{"compound": "tetragonal Fe₂CdSi", "space_group": "P4/mmm", "method": "r2SCAN", "remark": "doubtful: it relaxed to a cell whose proportions differ from the given one's by over 8%", "elastic constant C12 [GPa]": 98.10, "elastic constant C13 [GPa]": 95.25, "elastic constant C33 [GPa]": 131.1, "elastic constant C44 [GPa]": 79.17, "largest spin moment on one atom [μB]": 2.329, "Poisson's ratio (Hill average)": 0.333}
{"compound": "tetragonal BaLa₂Nb₂O₉", "space_group": "I4/mmm", "system": "+0.5% uniaxial deformation along [100]", "method": "PBEsol", "volume [Å³/atom]": 14.0}